Calculated properties

crystal  space group  method  calculated band gap [eV]
YLuH4S4Cl2  Pm  DFT (r2SCAN)  2.68